Simulation summary

monoclinic NiPtGe2 in P21/m, (010)-oriented surface, 3.6 Å thick film
functional: HSE06
calculated band gap: 0.0 eV

monoclinic Mo2WNb3 in Cm, (010)-oriented surface, 6.4 Å thick film
functional: PBEsol
calculated band gap: 0.0 eV

pyrite-type SiN2, (001)-oriented surface, 4.4 Å thick film
functional: HSEsol
electron affinity: 2.2 eV

Sc3Se2S2 in C2/m, (001) surface, 12.8 Å film
functional: r2SCAN
calculated band gap: 0.0 eV

tetragonal OsCuSr2O6 in I4/m, (100)-oriented surface, 8.0 Å thick film
functional: r2SCAN
largest spin moment on one atom: 0.900 μB

tetragonal ZnRh5Mo4 in P4/mmm, (101)-oriented surface, 8.1 Å thick film
functional: PBEsol
work function: 4.4 eV

CoAlF6 in R-3
functional: PET-OMat-S (machine-learned potential)
volume: 12 Å³ per atom

cubic GaCuRhTa in F-43m
functional: PBEsol
lowest optical phonon at the zone centre (negative if imaginary): 121.9 cm⁻¹

orthorhombic TeSe in P212121, (001)-oriented surface, 5.6 Å thick film
functional: HSE12s
calculated smallest direct gap: 1.538 eV
expt.: bulk Se0.5Te0.5 (alloy, P3121): optical gap = 0.75 eV (approximate, nominal composition, optical absorption)

trigonal MoWTa2Se8 in P3m1, Nb atom occupying a Ta lattice site (site 2 of 2), substituted fraction x = 1/6
functional: r2SCAN+D3(BJ)
remark: doubtful: it includes the strain energy of another functional's geometry
substitution energy: -0.2 eV

rhombohedral Ga4CuNi2Y in R-3m, (11-20)-oriented surface, 8.1 Å thick film
functional: r2SCAN+rVV10
surface energy: 1.5 J/m²

tetragonal PbTe3 in P4/nmm, Cl atom occupying a Te lattice site (next to 6 Te), substituted fraction x = 1/24
functional: mBEEF
remark: doubtful: it includes the strain energy of another functional's geometry
substitution energy: -0.7 eV

HfSn2S6 in C2/m, sheet, 1 layer
functional: HSE06@PBE
calculated band gap: 1.9 eV

Cu2ZnSiS3Te in Cm, (010) surface, 7.5 Å film
functional: r2SCAN
ionization energy: 5.7 eV

trigonal AlNiSc in P31m, neutral vacancy on the Ni sublattice (9-fold site), 27-atom supercell, referenced to the pure elements
functional: r2SCAN+rVV10
formation energy: 1.5 eV

monoclinic LuYLa2O6 in P21/c, neutral La-on-Y antisite defect, supercell size: 40 atoms
functional: r2SCAN
calculated widest gap near the Fermi level: 4.656 eV
calculated gap between filled and empty levels: 4.656 eV

tetragonal plutonium(III) oxyfluoride in P4/nmm, (100)-oriented surface, 9.8 Å thick film
functional: r2SCAN
largest spin moment on one atom: 5.011 μB

cubic Ni3MnS4 in P-43m
functional: PBEsol
density of states within about 0.4 eV of the Fermi level: 0.574 states/eV per atom

monoclinic Al3TiTa11C9 in Cm, middle dopant pair
functional: PBEsol
density of states within about 0.4 eV of the Fermi level: 0.273 states/eV per atom

BaZnGa2Al in I-4m2, neutral Al-on-Zn antisite, 25-atom cell
functional: HSEsol
density of states within about 0.4 eV of the Fermi level: 0.247 states/eV per atom

tetragonal MoRb2Br5I in I4mm
functional: AM05
density of states within about 0.4 eV of the Fermi level: 0.417 states/eV per atom
spin polarisation near the Fermi level: 98.86 %
largest spin moment on one atom: 1.658 μB

monoclinic KGeF3 in P21/m
functional: SevenNet-l3i5+D3(BJ) (machine-learned potential)
bulk modulus: 16 GPa

monoclinic RhNb in P21/m
functional: PBEsol
density of states within about 0.2 eV of the Fermi level: 0.829 states/eV per atom
mean Fermi velocity: 4.263 10⁵ m/s

monoclinic InCu3Ag2 in Cm, (010)-oriented surface, 6.1 Å thick film
functional: LDA
density of states within about 0.2 eV of the Fermi level: 0.330 states/eV per atom

La5FeAg2, (010) film, about 12 Å thick (on the ordered crystal's own axes)
functional: HSE06
work function: 3.0 eV

tetragonal ordered Ba0.25Sr0.75S in P4/mmm, (110)-oriented surface, 15.2 Å thick film
functional: PBEsol
electron affinity: 2.2 eV

orthorhombic AlTi3B4 in Pmmm
functional: HSE06
density of states within about 0.4 eV of the Fermi level: 0.312 states/eV per atom

tetragonal AlInLi2Se4 in I-42m, Ge atom occupying an In lattice site, substituted fraction x = 1/4
functional: PET-OMat-S+D3(BJ) (machine-learned potential)
substitution energy: 1.3 eV

tetragonal PdMoTiHf in P4mm, (110)-oriented surface, 9.1 Å thick film
functional: PBEsol
work function: 4.4 eV

Ca2MgWO6 in P21/c, (010) surface, 8.3 Å film
functional: HISS+SOC
calculated smallest direct gap: 4.122 eV

YPd2Sb, (11-20) film, about 11 Å thick (on the ordered crystal's own axes)
functional: BLYP
density of states within about 0.2 eV of the Fermi level: 0.591 states/eV per atom

hexagonal Rh6ScAs4 in P-6m2, Si atom occupying an As lattice site (9-fold site), substituted fraction x = 1/12
functional: r2SCAN+rVV10
density of states within about 0.4 eV of the Fermi level: 0.500 states/eV per atom